Calculated properties

MnCoSi<sub>2</sub>O<sub>6</sub> (C2/c, no. 15)
functional: PBE+U
a-axis length: 10.30 Å
unit cell dimension b: 9.180 Å
cell length c: 5.435 Å
angle β between the conventional lattice vectors a and c: 112.2 deg